ZrTi$_2$TaGe$_2$ (space group P4mm, no. 99) was studied in r²SCAN, where its single-crystal elastic constant C33 equals 306.9 GPa, its single-crystal elastic constant C44 equals 88.30 GPa, its polycrystalline Poisson's ratio ν (Hill average) equals 0.288, its longitudinal sound speed in the polycrystalline material equals 5.544 km/s, its polycrystalline shear wave velocity equals 3.025 km/s and its θ$_D$ from elastic constants equals 390.2 K.
A (100) slab of Ni$_3$Si (trinickel silicide) (space group I4/mmm, no. 139) (8.7 Å film) was studied in r2SCAN+rVV10, where its γ$_{surf}$ equals 2.72 J/m2.
A (100) slab of CsGaBr$_4$ (cesium tetrabromogallate) (space group Pnma, no. 62) (12.2 Å film) was studied in HSE12 (remark: doubtful: it includes the strain energy of another functional's geometry), where its γ$_{surf}$ equals 0.05 J/m2.
Within HSE, substitutional Mo on the Ta site (15-fold site) in Ta$_3$GaC (space group Cmcm, no. 63) (1 in 18) (remark: doubtful: it includes the strain energy of another functional's geometry) is found to have an energy of substitution of 0.85 eV.
Substitutional vanadium on the Nb site (6-fold site) in Ba$_5$Nb$_4$O$_{15}$ (space group P$\bar{3}$m1, no. 164) (1 in 4) was studied in N12, where its energy of substitution equals 2.19 eV.
In the lab, TiAs (P63/mmc) shows a formation enthalpy of -35.8 kcal/mol (298 K). Within GGA-PBEsol, TiAs (titanium arsenide) (space group P2$_1$3, no. 198) is found to have a ΔE$_f$ of -0.93 eV atom⁻¹.
Substitutional In on the Ga site in wurtzite gallium(III) arsenide (1 in 18) was studied in GGA-PBEsol, where its energy of substitution equals 0.38 eV.
Within HSE, a (11$\bar{2}$0) slab of ZrNbCGe (space group P$\bar{3}$m1, no. 164) (4.9 Å film) is found to have an E$_{vac}$ − E$_F$ of 3.59 eV.
Within HISS, the (100) surface of Co2Ni3Al2 (space group C2/m) (3.7 Å film) (remark: doubtful: the cells may be in different spin or electronic states, so their differences needn't come from the stated change) is found to have a magnetic moment per atom of 0.84 μB/atom.
The neutral B vacancy in Zr$_3$InB (space group Pm$\bar{3}$m, no. 221) (35-atom cell, from the pure elements) was studied in r2SCAN+SOC (remark: doubtful: it includes the strain energy of another functional's geometry), where its ΔE$_f$ equals 1.86 eV.
Within r2SCAN+D3(BJ), a nanosheet of BiSb$_3$SeTe$_5$ (space group Cm, no. 8) (2 layers) is found to have a mean nearest-neighbor separation of 2.940 Å, a thickness t measured between outermost atomic centres of 17.83 Å and an average interlayer spacing of 10.33 Å.
Mn$_4$Pt$_4$Ni$_5$ (space group I4/m, no. 87) was studied in r²SCAN (remark: not the ground state), where its ΔE$_f$ equals -0.35 eV atom⁻¹.
TiNi$_2$Al$_5$ (space group I4/mmm, no. 139) was studied in SG4, where its theoretical electronic band gap equals 0.00 eV.
Within r²SCAN, Sc6TaO12 (space group R-3) is found to have a cell volume per atom of 11.4 Å3/atom.
Within GGA-PBEsol, ordered ZrAgSi$_{0.75}$Ge$_{1.25}$ (space group I4mm, no. 107) is found to have a density of states N(E) averaged over approximately E$_F$ ± 0.4 eV of 0.389 states/eV per atom and a mixing energy relative to ZrAgGe$_2$ and ZrAgSi$_2$ in the P4/nmm structure of 8.595 meV/atom.
The (100) surface of TaCo4Ga3 (space group I4/mmm) (6.1 Å film) was studied in GGA-PBEsol, where its density of states N(E) averaged over approximately E$_F$ ± 0.2 eV equals 0.641 states/eV per atom and its largest on-site spin moment equals 0.000 μB.
Hf$_9$Se$_2$S$_{16}$ (space group C2/m, no. 12) (middle pair) was studied in HSE06+D3, where its theoretical maximum bandgap in the neighbourhood of the Fermi energy equals 1.844 eV, its theoretical energy separation between the highest filled and lowest empty states equals 1.844 eV and its pair binding energy (negative = bound) equals -0.009 eV.
Substitutional Hf on the Ta site in Ta$_3$Ir (space group Pm$\bar{3}$n, no. 223) (1 in 24) was studied in HSE (remark: doubtful: it includes the strain energy of another functional's geometry), where its energy of substitution equals 0.16 eV.
Within r2SCAN+rVV10, CrRh$_3$ (space group Pm$\bar{3}$m, no. 221) is found to have a density of states N(E) averaged over approximately E$_F$ ± 0.4 eV of 0.993 states/eV per atom, a spin polarisation in the vicinity of the Fermi level of 23.08 % and a largest on-site spin moment of 2.729 μB.
A (010) slab of ZrTiNbN$_3$ (space group C2/c, no. 15) (14.0 Å film) was studied in r²SCAN, where its E$_{vac}$ − E$_F$ equals 2.85 eV.
Within rVV10, a 2D sheet of ReMo4S8Se2 (space group Cm, #8) (1 layer) is found to have a cleavage energy of 0.47 J/m2.
Substitutional Cu on the Mn site (11-fold site) in Mn$_5$FeGe$_3$ (space group P6$_3$/mcm, no. 193) (1 in 20) was studied in HSE, where its density of states N(E) averaged over approximately E$_F$ ± 0.4 eV equals 0.302 states/eV per atom, its spin polarisation in the vicinity of the Fermi level equals -45.32 %, its total magnetic moment per cell equals 73.71 μB and its largest on-site spin moment equals 3.615 μB.
Within r2SCAN+D3(BJ), a neutral In-on-Se antisite (site 5 of 6) in In5Ga3Te2Se6 (space group P3m1) (48-atom cell) is found to have an average outward breathing displacement of the defect's nearest neighbours of 0.091 Å and a maximum host-atom displacement of 0.227 Å.
Within vdW-DF2, a (100) slab of Co$_4$Ni$_3$ (space group Immm, no. 71) (4.9 Å film) (remark: doubtful: it includes the strain energy of another functional's geometry) is found to have a γ$_{surf}$ of 1.79 J/m2.
A (110) slab of Ti$_3$RhZn$_2$ (space group P4mm, no. 99) (6.6 Å film) was studied in HSE (remark: doubtful: it includes the strain energy of another functional's geometry), where its γ$_{surf}$ equals 2.00 J/m2.
Co$_2$Pt$_3$Cu (space group P4/mmm, no. 123) was studied in HSE, where its density of states N(E) averaged over approximately E$_F$ ± 0.2 eV equals 0.407 states/eV per atom, its spin polarisation in the vicinity of the Fermi level equals -40.79 % and its largest on-site spin moment equals 2.438 μB.
Within GGA-PBEsol, MnNiGe (space group Cmcm, no. 63) is found to have a magnetic moment per atom of 0.87 μB/atom.
Within HISS, a (0001) slab of MgCoO$_3$ (space group R$\bar{3}$, no. 148) (9.0 Å film) is found to have an IP of 10.09 eV.
Substitutional Pb on the In site (site 2 of 3) in LaCu$_6$In$_6$ (space group C2/m, no. 12) (1 in 12) was studied in r2SCAN+rVV10, where its density of states N(E) averaged over approximately E$_F$ ± 0.4 eV equals 0.271 states/eV per atom.
A film with its surfaces parallel to the (11$\bar{2}$0) planes of ScCuO$_2$ (about 10 Å thick, with Al for the outermost Sc) was studied in HSEsol, where its theoretical electronic band gap equals 3.59 eV.
Within r²SCAN, Si substituting for Pt (site 2 of 2) in FePt3 (space group P4/mmm) (1 in 24) is found to have a lattice parameter a of 3.916 Å, a c-axis length of 3.800 Å, an avg. dopant–NN distance (12 neighbors) of 2.709 Å and a relative change in volume per atom of -0.535 %.
Within HISS, the (100) surface of ZnInNO (space group Pca21) (5.9 Å film) is found to have a theoretical electronic band gap of 2.38 eV.